Relaxed structures from a DFT study of these cases:
- N on O's site with added H near the interface of amorphous SiO2 on amorphous InGaZnO4
- N on O's site near the interface of amorphous SiO2 on amorphous InGaZnO4

They can include metastable forms and reference structures, such as a clean host or a free molecule. Learned potentials proposed many of the starting structures, and made any amorphous part.

A periodic cell (Ga20HIn20NO149Si35Zn20), relaxed in r2SCAN:
246
Lattice="11 0 0 0 11 0 0 0 26.3236" pbc="T T T"
O 6.876 4.569 0.012
Si 9.319 10.098 0.111
O 4.747 10.314 0.051
O 7.626 9.995 0.166
O 9.766 0.57 0.447
O 6.712 1.914 0.385
O 1.542 7.492 0.518
Zn 8.835 2.165 0.605
O 4.63 3.781 0.56
Zn 0.454 5.793 0.588
Ga 6.275 0.178 0.716
O 2.149 2.522 0.711
O 2.096 10.452 0.797
In 5.408 5.823 0.95
O 9.553 6.036 1.006
O 6.665 7.483 1.156
O 9.994 9.05 1.178
In 8.651 7.577 1.936
Ga 0.906 8.73 1.911
Zn 2.995 3.898 1.964
In 1.88 1.019 2.184
O 9.043 3.249 2.179
O 1.058 4.745 2.194
O 6.05 10.803 2.476
O 4.301 5.423 2.683
Zn 4.6 9.399 2.683
O 2.683 8.472 2.83
Ga 10.681 3.631 2.872
O 6.001 2.873 3.146
O 10.93 7.489 3.094
O 0.719 10.268 3.126
O 0.454 2.04 3.342
O 3.497 10.939 3.313
O 3.14 2.543 3.406
Zn 7.856 2.511 3.476
Zn 3.648 7.013 3.746
O 8.165 8.569 3.698
Ga 5.558 4.533 3.792
O 7.019 5.656 3.912
Zn 0.788 5.92 3.906
Zn 7.394 10.308 3.856
In 5.022 1.23 3.972
O 8.555 0.842 4.215
O 5.126 8.241 4.221
Ga 2.228 9.864 4.155
O 10.342 4.551 4.503
In 10.632 0.617 4.656
In 9.963 8.191 4.82
O 2.407 6.144 4.917
Zn 6.822 7.425 4.87
Ga 2.533 2.225 5.132
O 6.145 10.92 5.253
O 1.75 0.566 5.375
In 8.39 4.965 5.398
O 4.768 4.612 5.452
O 7.28 3.174 5.562
O 2.645 9.009 5.7
O 10.654 9.84 5.774
O 4.243 1.918 5.871
O 8.596 6.979 5.878
Zn 5.017 9.335 5.928
O 0.195 7.005 6.128
O 1.839 3.574 6.21
In 7.901 1.258 6.336
O 10.09 1.873 6.302
Zn 10.86 3.668 6.335
Ga 3.135 4.971 6.263
Ga 1.9 7.53 6.529
Ga 5.623 3.53 6.737
O 6.213 7.952 6.873
In 1.973 10.484 7.235
O 9.438 4.783 7.306
O 8.207 10.474 7.331
O 3.016 6.373 7.42
Ga 10.01 6.63 7.534
O 4.242 10.187 7.515
Ga 4.477 1.011 7.592
O 6.124 1.84 7.593
O 6.602 4.922 7.648
Zn 10.046 9.828 7.636
Ga 7.525 8.834 7.803
O 3.977 3.858 7.88
O 2.724 1.261 8.17
O 1.612 8.608 8.206
Zn 10.341 1.658 8.316
Zn 5.711 6.613 8.337
O 9.205 8.132 8.3
O 8.465 2.215 8.457
Ga 2.379 3.023 8.482
O 0.312 10.998 8.475
Ga 7.958 4.033 8.606
O 0.535 3.258 8.694
O 0.346 6.181 8.826
Ga 6.783 1.489 9.409
In 2.36 6.885 9.416
O 4.417 7.682 9.386
O 6.83 9.194 9.486
In 4.748 9.653 9.63
O 5.006 0.747 9.669
Ga 10.799 4.664 9.662
O 6.58 3.327 9.921
Zn 4.77 4.157 9.861
Zn 0.924 9.573 9.943
O 8.964 4.834 9.963
O 3.009 3.001 10.286
O 6.441 6.308 10.39
N 3.574 5.562 10.61
O 2.864 10.087 10.725
In 8.308 9.578 10.837
O 10.263 10.212 10.801
O 7.657 0.697 10.85
In 3.15 1.101 10.944
O 1.402 7.995 11.117
Ga 7.973 5.831 11.228
Ga 4.843 6.796 11.202
O 9.76 2.455 11.395
O 0.546 4.906 11.35
Zn 2.439 4.392 11.57
Ga 10.496 0.795 11.707
O 9.036 7.257 11.689
In 7.717 2.675 11.78
O 1.229 1.343 11.937
O 4.805 8.502 12.045
In 0.151 6.872 12.321
O 5.699 2.489 12.366
Zn 10.581 3.74 12.581
O 7.61 4.632 12.591
In 2.741 8.936 12.661
O 7.591 9.443 12.789
O 3.614 1.037 13.042
O 4.627 5.744 13.234
O 9.953 0.003 13.387
Si 5.105 1.507 13.547
O 2.232 7.004 13.487
Zn 8.522 7.872 13.534
Ga 5.782 9.178 13.53
Zn 7.919 0.21 13.616
O 2.446 4.371 13.636
O 5.956 0.113 13.661
O 10.335 5.428 13.651
O 10.434 8.328 13.716
In 5.964 4.197 13.929
O 1.365 10.133 13.867
In 1.711 1.295 13.989
O 8.292 2.079 13.97
Si 3.223 5.852 14.032
O 10.963 2.647 14.145
H 1.667 4.173 14.184
Si 10.79 9.821 14.168
O 6.705 7.777 14.462
O 4.103 9.216 14.522
O 5.125 2.492 14.802
Si 9.533 2.511 14.946
Si 9.817 5.415 15.183
O 8.714 6.605 15.403
O 9.158 3.982 15.524
O 6.411 5.28 15.563
O 3.421 5.837 15.63
Si 7.064 6.708 15.651
O 10.307 9.97 15.716
O 2.145 1.89 15.851
O 0.106 5.641 16.126
Si 4.097 9.667 16.097
O 9.78 1.504 16.184
O 5.378 10.63 16.294
O 7.889 10.787 16.532
O 2.764 10.451 16.559
Si 9.493 10.99 16.673
O 4.381 3.788 17.044
Si 2.49 0.974 17.113
Si 3.617 5.189 17.108
O 6.743 7.354 17.098
O 4.323 8.432 17.1
Si 6.499 0.228 17.268
O 6.316 1.832 17.391
O 2.118 4.992 17.715
Si 0.59 5.523 17.654
Si 4.957 2.569 17.913
Si 5.352 7.496 17.92
O 3.788 1.451 17.969
O 4.521 6.122 18.08
O 1.273 0.972 18.176
O 9.958 10.755 18.192
O 0.525 7.021 18.276
O 10.594 4.551 18.486
O 6.428 10.6 18.761
Si 10.948 0.727 19.038
O 10.088 2.077 19.28
O 5.328 3.122 19.397
O 5.808 8.112 19.354
O 2.571 8.111 19.596
Si 1.113 7.41 19.719
Si 10.352 3.586 19.762
Si 5.864 9.642 19.925
O 4.321 9.954 20.331
O 0.342 0.068 20.449
O 3.133 4.103 20.438
O 0.133 8.442 20.485
O 1.278 6.058 20.58
O 0.674 3.527 20.68
Si 4.708 3.876 20.666
O 9.119 4.122 20.687
O 5.332 5.358 20.89
Si 3.315 8.812 20.864
Si 1.766 4.616 21.098
Si 0.607 9.751 21.331
O 6.71 9.825 21.279
O 4.04 7.636 21.724
O 2.169 9.556 21.729
O 4.942 3.002 22.006
Si 5.031 6.409 22.081
Si 8.813 3.984 22.271
O 6.475 7.003 22.45
O 7.522 3.056 22.515
O 1.914 4.75 22.693
O 10.806 9.872 22.705
Si 6.737 10.391 22.814
O 6.058 0.856 22.916
O 8.902 8.067 22.855
Si 6.093 2.457 22.997
O 10.144 3.434 23.003
O 8.536 5.433 23.002
O 8.317 10.631 23.134
Si 7.86 6.904 23.233
O 4.38 5.563 23.331
Si 9.43 9.505 23.423
Si 2.926 5.067 23.898
O 6.071 9.38 23.859
O 5.768 2.946 24.509
Si 10.559 3.445 24.575
O 2.376 6.349 24.738
O 0.729 2.356 24.807
O 2.966 3.694 24.771
O 7.593 6.935 24.842
O 9.718 9.447 25.002
O 2.985 0.929 25.109
O 2.831 9.089 25.074
O 10.898 4.935 25.172
O 9.124 3.177 25.326
Si 2.238 2.373 25.418
In 8.704 5.275 25.653
Si 2.753 7.584 25.721
In 6.192 8.464 25.656
Si 3.147 10.485 25.887
Si 5.937 3.24 26.091
O 4.307 7.301 26.21

A periodic cell (Ga20HIn20NO149Si35Zn20, charge +1, net moment 1 μB), relaxed in r2SCAN:
246
Lattice="11 0 0 0 11 0 0 0 26.3236" pbc="T T T"
Si 9.324 10.098 0.115
O 4.738 10.289 0.084
O 7.63 9.981 0.185
O 6.726 1.901 0.413
O 9.774 0.56 0.496
O 1.544 7.475 0.509
Zn 8.841 2.159 0.598
O 4.645 3.754 0.573
Zn 0.447 5.782 0.573
Ga 6.279 0.164 0.721
O 2.147 2.511 0.721
O 2.08 10.425 0.804
In 5.402 5.807 0.907
O 9.541 6.02 0.985
O 6.633 7.484 1.152
O 10.004 9.035 1.167
In 8.627 7.574 1.879
Ga 0.906 8.727 1.879
Zn 3.001 3.882 1.953
In 1.867 1.006 2.175
O 9.058 3.233 2.187
O 1.06 4.737 2.197
O 6.04 10.807 2.489
Zn 4.59 9.395 2.646
O 4.295 5.422 2.663
O 2.691 8.464 2.82
Ga 10.695 3.616 2.871
O 10.953 7.479 3.077
O 0.708 10.251 3.138
O 6.01 2.859 3.168
O 3.487 10.94 3.314
O 0.477 2.037 3.376
O 3.148 2.547 3.425
Zn 7.858 2.483 3.451
Zn 3.656 7.006 3.72
O 8.162 8.564 3.656
Ga 5.549 4.529 3.76
Zn 7.399 10.304 3.834
O 7.009 5.648 3.891
Zn 0.796 5.914 3.882
In 5.013 1.224 3.979
Ga 2.231 9.845 4.137
O 8.542 0.84 4.233
O 5.121 8.251 4.218
O 10.356 4.529 4.515
In 10.619 0.607 4.656
Zn 6.833 7.439 4.808
In 9.963 8.182 4.774
O 2.407 6.144 4.929
Ga 2.51 2.193 5.127
In 8.398 4.954 5.34
O 6.173 10.929 5.271
O 1.719 0.544 5.399
O 4.76 4.594 5.426
O 7.277 3.178 5.61
O 2.644 9.019 5.696
O 8.596 6.966 5.838
O 10.5 9.851 5.781
O 4.212 1.868 5.894
Zn 5.029 9.373 5.911
O 0.211 7.016 6.105
O 1.813 3.542 6.239
Ga 3.12 4.933 6.228
O 10.063 1.833 6.331
Zn 10.81 3.63 6.343
In 7.882 1.22 6.356
Ga 1.929 7.517 6.497
Ga 5.627 3.51 6.703
O 6.193 7.981 6.853
In 1.968 10.471 7.248
O 9.389 4.793 7.3
O 3.174 6.403 7.38
Ga 10.004 6.626 7.482
Ga 4.479 0.96 7.633
O 6.092 1.85 7.606
Zn 9.968 9.836 7.645
O 4.25 10.131 7.567
O 8.077 10.502 7.573
O 6.455 4.945 7.718
O 3.931 3.866 7.825
Zn 5.216 6.603 7.886
Ga 7.483 8.771 7.899
O 2.725 1.234 8.228
O 1.619 8.58 8.173
O 9.196 8.1 8.283
Zn 10.304 1.636 8.36
Ga 2.341 3.009 8.407
O 8.447 2.271 8.46
O 0.288 10.963 8.462
Ga 7.92 4.096 8.602
O 0.511 3.23 8.717
O 0.409 6.117 8.723
Ga 6.8 1.52 9.386
In 2.288 6.956 9.419
O 4.397 7.575 9.417
Ga 10.783 4.671 9.648
O 5.038 0.695 9.683
Zn 4.821 4.143 9.703
O 6.847 8.941 9.671
In 4.737 9.586 9.726
O 6.595 3.361 9.937
O 8.95 4.93 9.943
Zn 0.928 9.652 9.987
O 3.092 3.062 10.207
H 6.675 7.454 10.334
N 3.685 5.59 10.511
O 2.854 10.123 10.721
O 7.655 0.718 10.808
O 6.537 6.573 10.798
In 3.167 1.14 10.932
In 8.369 9.714 10.909
O 10.328 10.356 10.866
O 1.419 8.025 11.101
O 0.571 4.977 11.301
O 9.787 2.524 11.427
Ga 8.152 5.833 11.386
Zn 2.397 4.295 11.49
Ga 4.809 6.689 11.561
O 9.15 7.308 11.738
Ga 10.601 0.91 11.85
In 7.756 2.637 11.818
O 1.299 1.616 11.948
O 4.76 8.514 12.053
O 5.748 2.494 12.388
In 0.227 6.917 12.404
Zn 10.655 3.819 12.618
O 7.63 4.604 12.614
In 2.718 8.989 12.741
O 7.621 9.475 12.834
O 3.635 1.064 13.013
O 4.632 5.67 13.19
O 9.939 0.057 13.423
O 2.474 4.165 13.419
O 2.265 6.862 13.379
Si 5.123 1.497 13.538
Ga 5.783 9.19 13.543
O 10.294 5.482 13.647
Zn 8.6 7.946 13.591
O 5.963 0.106 13.666
Zn 7.934 0.189 13.827
O 10.51 8.41 13.766
O 1.406 10.256 13.77
Si 3.134 5.592 13.934
In 1.925 1.952 13.983
O 8.225 2.103 14.028
In 6.023 4.134 13.988
O 10.88 2.658 14.142
Si 10.88 9.927 14.181
O 6.672 7.74 14.38
O 4.092 9.21 14.514
O 5.076 2.469 14.804
Si 9.487 2.554 14.981
Si 9.798 5.458 15.19
O 8.688 6.657 15.382
O 9.111 4.039 15.523
O 3.392 5.613 15.522
O 6.402 5.289 15.568
Si 7.031 6.731 15.618
O 10.412 10.075 15.737
O 2.134 2.01 15.957
O 0.07 5.69 16.138
Si 4.066 9.68 16.089
O 9.729 1.576 16.239
O 5.397 10.576 16.275
O 7.911 10.781 16.435
O 2.752 10.508 16.504
Si 9.515 0.035 16.675
O 6.671 7.417 17.031
Si 2.475 0.996 17.137
O 4.402 3.725 17.077
Si 3.594 5.1 17.053
O 4.23 8.441 17.096
Si 6.525 0.178 17.241
O 6.317 1.774 17.398
O 2.099 4.945 17.678
Si 0.587 5.52 17.652
Si 5.282 7.492 17.876
O 3.789 1.401 18.016
Si 4.967 2.51 17.954
O 4.482 6.099 17.975
O 1.251 0.937 18.191
O 9.902 10.78 18.21
O 0.57 7.012 18.285
O 10.578 4.564 18.489
O 6.496 10.516 18.717
Si 10.92 0.728 19.058
O 10.074 2.087 19.293
O 5.758 8.068 19.321
O 5.361 3.076 19.427
O 2.611 8.111 19.602
Si 1.158 7.4 19.726
Si 10.339 3.598 19.765
Si 5.887 9.595 19.895
O 4.36 9.961 20.315
O 3.131 4.035 20.413
O 0.302 0.06 20.467
O 0.173 8.426 20.494
O 1.337 6.048 20.584
O 0.661 3.532 20.68
Si 4.707 3.853 20.668
O 9.113 4.14 20.702
O 5.286 5.358 20.872
Si 3.345 8.831 20.862
Si 1.784 4.589 21.085
Si 0.626 9.746 21.333
O 6.739 9.764 21.25
O 4.065 7.662 21.745
O 2.198 9.592 21.71
O 4.942 3.014 22.031
Si 5.03 6.408 22.075
Si 8.82 3.977 22.284
O 6.494 6.968 22.431
O 7.525 3.056 22.534
O 1.943 4.705 22.683
O 10.839 9.838 22.721
O 6.075 0.835 22.847
Si 6.757 10.37 22.772
O 8.916 8.051 22.867
Si 6.099 2.432 22.989
O 10.153 3.416 23.003
O 8.551 5.416 23.053
O 8.336 10.617 23.096
Si 7.864 6.896 23.237
O 4.391 5.567 23.339
Si 9.446 9.497 23.414
O 6.086 9.384 23.844
Si 2.937 5.054 23.89
O 5.767 2.87 24.52
Si 10.572 3.424 24.572
O 2.364 6.336 24.718
O 0.742 2.337 24.809
O 2.977 3.692 24.79
O 7.581 6.938 24.846
O 9.713 9.467 25
O 2.996 0.918 25.134
O 2.828 9.081 25.072
O 10.909 4.913 25.172
O 9.136 3.155 25.324
Si 2.248 2.366 25.422
In 8.707 5.259 25.613
In 6.184 8.459 25.634
Si 2.747 7.568 25.699
Si 3.142 10.467 25.895
Si 5.946 3.212 26.087
O 4.302 7.285 26.185
O 6.877 4.552 26.305

A periodic cell (Ga20HIn20NO149Si35Zn20, charge +2), relaxed in r2SCAN:
246
Lattice="11 0 0 0 11 0 0 0 26.3236" pbc="T T T"
Si 9.322 10.099 0.124
O 4.721 10.267 0.126
O 7.629 9.975 0.208
O 6.727 1.889 0.417
O 9.78 0.554 0.522
O 1.554 7.46 0.513
Zn 8.837 2.151 0.587
O 4.652 3.74 0.579
Zn 0.45 5.774 0.558
Ga 6.273 0.156 0.728
O 2.149 2.494 0.734
O 2.055 10.396 0.813
In 5.408 5.795 0.887
O 9.542 6.005 0.981
O 6.63 7.477 1.154
O 10.012 9.032 1.17
Zn 3.011 3.869 1.945
In 8.629 7.57 1.856
Ga 0.912 8.736 1.857
In 1.853 0.994 2.177
O 9.07 3.205 2.194
O 1.064 4.722 2.19
O 6.032 10.813 2.502
Zn 4.578 9.401 2.62
O 4.294 5.42 2.65
O 2.688 8.468 2.823
Ga 10.702 3.606 2.869
O 10.964 7.483 3.068
O 6.009 2.853 3.171
O 0.706 10.255 3.157
O 3.473 10.948 3.321
O 0.51 2.048 3.422
Zn 7.854 2.459 3.439
O 3.172 2.563 3.454
Ga 5.536 4.524 3.747
Zn 3.659 7 3.694
O 8.165 8.552 3.65
Zn 0.805 5.914 3.838
Zn 7.392 10.292 3.829
O 6.997 5.64 3.899
In 5.006 1.224 3.982
Ga 2.233 9.835 4.14
O 8.543 0.821 4.237
O 5.114 8.253 4.207
O 10.353 4.533 4.508
In 10.623 0.595 4.659
Zn 6.838 7.443 4.767
In 9.97 8.173 4.758
O 2.399 6.148 4.914
Ga 2.503 2.19 5.132
In 8.379 4.926 5.329
O 6.164 10.926 5.281
O 1.724 0.545 5.444
O 4.753 4.6 5.424
O 7.267 3.141 5.6
O 2.659 9.034 5.714
O 8.614 6.937 5.838
O 10.473 9.845 5.78
O 4.21 1.862 5.936
Zn 5.022 9.375 5.898
O 0.216 7.042 6.122
Ga 3.102 4.937 6.209
In 7.883 1.197 6.346
O 10.061 1.83 6.334
O 1.811 3.53 6.277
Zn 10.803 3.627 6.294
Ga 1.94 7.519 6.484
Ga 5.602 3.454 6.669
O 6.222 8.011 6.82
O 9.384 4.764 7.294
In 1.999 10.474 7.274
O 3.165 6.405 7.368
Ga 9.95 6.62 7.437
O 6.106 1.827 7.614
Zn 5.272 6.515 7.647
Zn 9.967 9.829 7.642
O 4.261 10.088 7.623
O 8.077 10.519 7.616
Ga 4.506 0.923 7.667
O 6.47 4.904 7.657
O 3.943 3.892 7.821
Ga 7.479 8.785 7.921
O 1.669 8.571 8.213
O 2.772 1.245 8.342
Zn 10.322 1.637 8.339
O 9.185 8.099 8.286
Ga 2.366 3.04 8.412
O 0.307 10.954 8.446
O 8.462 2.273 8.484
Ga 7.915 4.089 8.587
O 0.339 6.085 8.707
O 0.541 3.197 8.794
O 4.631 7.341 9.33
Ga 6.825 1.526 9.378
In 2.12 6.903 9.429
O 5.09 0.652 9.699
Zn 4.823 4.307 9.66
Ga 10.737 4.638 9.653
O 6.85 8.948 9.704
In 4.75 9.505 9.77
O 6.573 3.385 9.926
O 8.919 4.95 9.935
Zn 0.941 9.697 9.989
O 3.165 3.227 10.232
N 4.012 6.201 10.154
H 6.688 7.463 10.432
O 2.89 10.145 10.715
O 7.668 0.74 10.824
In 3.28 1.186 10.831
In 8.388 9.749 10.943
O 10.345 10.432 10.854
O 6.592 6.632 10.981
O 1.415 8.08 11.114
O 0.541 4.994 11.299
O 9.78 2.596 11.419
Ga 8.207 5.844 11.421
Zn 2.004 3.76 11.638
Ga 10.61 0.994 11.823
In 7.732 2.657 11.785
Ga 4.889 6.682 11.778
O 9.21 7.321 11.758
O 1.338 1.747 11.87
O 4.768 8.543 12.038
O 5.746 2.507 12.402
In 0.273 6.933 12.425
O 7.706 4.594 12.647
Zn 10.478 3.905 12.681
In 2.718 9.047 12.732
O 7.663 9.488 12.886
O 3.619 1.064 12.954
O 4.591 5.496 13.146
O 2.315 6.82 13.317
O 9.934 0.121 13.386
Si 5.095 1.487 13.517
O 2.382 4.087 13.489
Ga 5.791 9.216 13.546
O 5.956 0.11 13.626
Zn 8.649 7.957 13.602
O 10.313 5.546 13.689
O 10.576 8.476 13.749
O 1.404 10.397 13.735
Zn 7.926 0.224 13.869
Si 3.09 5.503 13.917
In 1.889 1.838 14.023
In 6.094 4.045 14.048
O 8.184 2.145 14.061
O 10.846 2.651 14.12
Si 10.88 10.007 14.156
O 6.586 7.677 14.287
O 4.068 9.23 14.489
O 5.039 2.421 14.808
Si 9.47 2.582 14.998
Si 9.783 5.51 15.221
O 8.651 6.71 15.339
O 9.108 4.079 15.52
O 3.391 5.594 15.492
O 6.405 5.28 15.567
Si 6.983 6.745 15.572
O 10.413 10.144 15.709
O 2.078 2.014 15.987
Si 4.045 9.685 16.078
O 0.03 5.759 16.181
O 9.71 1.619 16.263
O 5.401 10.551 16.25
O 7.905 10.803 16.399
O 2.74 10.53 16.472
Si 9.505 0.068 16.677
Si 3.579 5.094 17.034
O 6.619 7.463 16.962
O 4.386 3.716 17.064
O 4.178 8.444 17.082
Si 6.514 0.175 17.226
Si 2.454 0.995 17.159
O 6.297 1.77 17.378
O 2.084 4.952 17.654
Si 0.577 5.537 17.681
Si 5.251 7.505 17.85
O 4.476 6.099 17.939
O 3.778 1.397 18.017
Si 4.954 2.51 17.953
O 1.244 0.901 18.219
O 9.882 10.783 18.204
O 0.571 7.019 18.327
O 10.574 4.561 18.497
O 6.5 10.511 18.698
Si 10.901 0.716 19.076
O 10.065 2.083 19.293
O 5.752 8.069 19.288
O 5.363 3.082 19.417
O 2.618 8.105 19.628
Si 10.334 3.591 19.773
Si 1.169 7.392 19.768
Si 5.891 9.59 19.883
O 4.367 9.963 20.305
O 3.126 4.007 20.404
O 0.263 0.044 20.485
O 0.186 8.411 20.544
O 1.353 6.03 20.605
O 0.658 3.516 20.682
Si 4.705 3.853 20.663
O 9.111 4.137 20.71
O 5.26 5.367 20.863
Si 3.355 8.842 20.878
Si 1.788 4.563 21.093
O 6.745 9.745 21.238
Si 0.631 9.746 21.361
O 2.21 9.62 21.715
O 4.079 7.681 21.766
O 4.951 3.018 22.025
Si 5.029 6.408 22.08
Si 8.825 3.969 22.293
O 6.502 6.95 22.43
O 7.53 3.053 22.548
O 1.954 4.665 22.691
O 6.079 0.828 22.818
O 10.857 9.834 22.756
Si 6.764 10.363 22.758
O 8.921 8.046 22.872
Si 6.101 2.422 22.983
O 10.161 3.404 23.003
O 8.563 5.409 23.07
O 8.342 10.612 23.08
Si 7.871 6.89 23.239
O 4.391 5.561 23.343
Si 9.448 9.494 23.419
O 6.093 9.39 23.845
Si 2.943 5.034 23.895
O 5.76 2.839 24.52
Si 10.578 3.41 24.571
O 2.362 6.316 24.72
O 0.746 2.322 24.82
O 2.983 3.678 24.806
O 7.583 6.935 24.849
O 9.695 9.469 25.009
O 2.825 9.066 25.076
O 2.995 0.899 25.157
O 10.914 4.9 25.17
O 9.14 3.144 25.321
Si 2.251 2.352 25.431
In 8.712 5.248 25.6
In 6.19 8.451 25.627
Si 2.75 7.549 25.695
Si 3.131 10.445 25.908
Si 5.947 3.196 26.081
O 4.307 7.273 26.176
O 6.879 4.538 26.29

A periodic cell (Ga20HIn20NO149Si35Zn20, charge +5, net moment 1 μB), relaxed in r2SCAN:
246
Lattice="11 0 0 0 11 0 0 0 26.3236" pbc="T T T"
Si 9.292 10.145 0.129
O 4.733 10.298 0.05
O 7.634 10.121 0.211
O 6.692 1.911 0.48
Zn 0.413 5.738 0.492
O 1.562 7.453 0.531
Zn 8.732 2.161 0.607
O 4.59 3.696 0.646
O 9.897 0.572 0.655
O 1.963 10.331 0.686
Ga 6.196 0.192 0.783
O 2.053 2.401 0.761
In 5.357 5.809 0.839
O 9.479 6.018 0.919
O 9.928 9.028 1.142
O 6.488 7.674 1.264
In 0.865 0.821 1.573
Ga 0.745 8.676 1.726
In 8.582 7.509 1.891
Zn 2.911 3.751 2
O 0.986 4.678 2.082
O 9.037 3.125 2.229
O 3.368 8.655 2.538
Zn 5.338 8.855 2.459
O 6.071 10.719 2.562
O 4.437 5.483 2.66
Ga 10.694 3.546 2.84
O 10.963 7.463 2.992
O 0.84 10.1 3.037
O 5.957 2.761 3.235
O 0.482 1.917 3.296
Zn 7.864 2.435 3.547
Zn 3.831 7.099 3.626
O 3.273 0.588 3.657
Ga 5.61 4.506 3.727
Zn 0.758 5.861 3.727
O 8.265 8.531 3.66
Ga 2.594 9.854 3.68
O 7.129 5.564 3.861
Zn 7.508 10.239 3.924
O 2.885 3.531 3.985
In 5.227 1.05 4.111
O 8.605 0.769 4.297
O 5.343 8.171 4.373
O 10.403 4.451 4.454
O 2.427 6.268 4.636
In 10.667 0.633 4.793
Ga 2.609 1.968 4.847
In 10.084 8.187 4.763
Zn 6.962 7.354 4.919
In 8.459 4.902 5.331
O 2.698 9.005 5.355
O 6.265 10.822 5.421
O 4.917 4.644 5.464
Ga 3.066 4.778 5.537
O 7.353 3.037 5.56
O 1.532 0.907 5.797
O 8.652 6.966 5.823
O 10.701 9.816 5.861
O 4.21 1.993 6.019
O 0.277 6.912 5.975
Zn 5.051 9.276 6.034
Ga 2.071 7.368 6.245
Zn 10.776 3.578 6.262
O 9.997 1.801 6.446
In 7.901 1.133 6.492
O 1.783 3.731 6.451
Ga 5.763 3.374 6.556
In 1.847 10.207 6.912
O 3.259 6.14 7.129
O 6.126 7.936 7.107
O 9.447 4.742 7.181
Ga 10.037 6.557 7.377
O 4.011 10.211 7.56
O 8.186 10.403 7.639
Ga 4.374 1.006 7.715
O 6.032 1.819 7.699
O 6.353 4.724 7.735
Zn 10.052 9.773 7.74
Zn 5.141 6.354 7.797
O 1.716 8.379 7.858
Ga 7.521 8.682 8.062
Ga 1.848 3.424 8.22
O 9.279 8.03 8.279
Zn 10.195 1.536 8.454
O 0.539 10.957 8.481
H 1.877 1.103 8.55
O 2.666 1.72 8.616
O 8.335 2.19 8.552
O 0.39 5.944 8.611
Ga 7.658 3.972 8.829
O 0.237 3.108 8.974
In 2.15 6.886 9.234
Ga 6.738 1.438 9.516
O 2.612 4.58 9.505
O 4.939 0.641 9.681
N 3.882 4.034 9.73
Ga 10.547 4.689 9.65
O 4.195 7.332 9.667
In 4.68 9.479 9.736
O 8.774 5.11 9.754
O 6.785 8.979 9.754
Zn 0.931 9.707 10.083
O 6.628 3.191 10.253
O 2.812 10.14 10.758
O 10.289 10.444 10.821
In 3.229 1.159 10.923
O 3.748 3.355 10.883
O 6.308 5.913 10.934
O 1.366 7.97 10.924
O 7.536 0.607 10.961
In 8.338 9.634 11.067
O 0.297 5.035 11.313
Ga 8.084 5.868 11.341
O 9.766 2.505 11.401
Ga 4.928 6.961 11.398
Zn 1.777 3.835 11.586
Zn 5.514 4.249 11.733
O 9.014 7.41 11.701
Ga 10.645 0.981 11.817
O 1.366 1.836 11.809
In 7.795 2.49 11.97
O 4.805 8.708 11.997
In 0.192 6.987 12.35
O 8.178 4.501 12.549
O 4.269 5.691 12.604
Zn 10.133 4.046 12.674
In 2.721 9.034 12.787
O 5.884 2.7 12.859
O 3.612 1.226 12.979
O 7.704 9.498 13.08
O 9.936 0.212 13.413
O 2.314 4.202 13.423
O 2.174 6.983 13.379
Ga 5.815 9.242 13.547
O 5.989 0.167 13.557
Si 5.068 1.493 13.634
Zn 8.636 7.894 13.647
O 10.524 8.544 13.65
Si 3.055 5.634 13.749
O 1.389 10.415 13.663
O 10.363 5.681 13.775
In 1.902 2.104 14.039
Zn 7.957 0.176 14.055
O 10.812 2.765 14.074
O 6.449 7.573 14.147
Si 10.875 10.044 14.123
O 8.152 2.134 14.436
O 4.111 9.344 14.485
O 4.864 2.079 15.093
Si 9.603 2.635 15.128
O 6.359 5.186 15.288
O 3.527 5.631 15.308
Si 9.772 5.598 15.263
O 8.549 6.71 15.319
In 6.498 3.248 15.393
Si 6.867 6.671 15.427
O 9.136 4.124 15.625
O 10.418 10.148 15.69
O 2.013 2.176 16.018
Si 4.075 9.812 16.067
O 10.954 5.891 16.271
O 5.492 10.595 16.276
O 9.926 1.654 16.351
O 2.794 10.711 16.406
O 7.98 10.955 16.433
Si 9.614 0.1 16.716
O 6.486 7.397 16.806
Si 3.603 5.173 16.881
O 4.555 3.838 17.012
Si 2.443 1.127 17.145
O 4.126 8.577 17.079
Si 6.57 0.263 17.248
O 6.338 1.927 17.327
O 2.109 4.922 17.452
Si 0.63 5.56 17.689
Si 5.195 7.585 17.777
O 4.383 6.197 17.864
O 3.777 1.53 18.014
Si 4.938 2.62 18.009
O 1.273 0.974 18.239
O 9.956 10.789 18.239
O 0.734 7.014 18.368
O 10.659 4.577 18.537
O 6.511 10.705 18.744
Si 10.941 0.766 19.116
O 5.81 8.181 19.16
O 10.066 2.115 19.324
O 5.386 3.163 19.451
O 2.718 8.105 19.706
Si 10.348 3.624 19.812
Si 1.262 7.408 19.823
Si 5.927 9.658 19.858
O 4.418 10.01 20.329
O 3.109 4.014 20.382
O 0.319 0.101 20.519
O 0.266 8.456 20.544
O 0.649 3.53 20.747
Si 4.678 3.907 20.704
O 9.114 4.197 20.735
O 1.387 6.056 20.692
O 5.205 5.426 20.904
Si 3.415 8.898 20.938
Si 1.794 4.568 21.126
O 6.81 9.766 21.197
Si 0.69 9.789 21.372
O 2.264 9.688 21.749
O 4.139 7.764 21.862
O 4.91 3.063 22.06
Si 5.031 6.451 22.143
Si 8.806 4.021 22.313
O 6.527 6.947 22.468
O 7.476 3.161 22.579
O 1.991 4.616 22.723
Si 6.81 10.418 22.701
O 6.107 0.874 22.763
O 10.901 9.848 22.763
Si 6.076 2.458 22.994
O 10.115 3.386 23.016
O 8.933 8.093 22.973
O 8.384 10.68 23.03
O 8.581 5.45 23.169
Si 7.87 6.944 23.309
O 4.392 5.599 23.409
Si 9.479 9.569 23.409
O 6.146 9.44 23.79
Si 2.943 5.038 23.928
O 5.723 2.806 24.555
Si 10.549 3.374 24.571
O 2.313 6.306 24.749
O 0.725 2.296 24.842
O 2.966 3.7 24.878
O 7.529 6.988 24.923
O 2.861 9.054 25.033
O 9.735 9.653 25.006
O 2.989 0.913 25.146
O 10.862 4.872 25.152
O 9.119 3.088 25.344
Si 2.24 2.354 25.443
In 8.662 5.214 25.545
In 6.113 8.53 25.564
Si 2.747 7.556 25.677
Si 3.129 10.446 25.863
Si 5.875 3.189 26.111
O 4.321 7.268 26.104
O 6.809 4.549 26.293
